When the gas-phase dissociation SiMe3(iPr)⁺ → SiMe2(iPr)⁺ + CH3 is calculated with ωB97M-V//ωB97X-D3(BJ) (remark: not checked against measurements), the D(0 K) is 1.52 eV.
We ran ωB97M-V//ωB97X-D3(BJ) on gaseous WSCl (name: chlorosulfidotungsten) (remark: the doublet is spin-contaminated, so the true gap may differ much) and found that its doublet-state electronic energy with respect to the quartet state is 0.43 eV.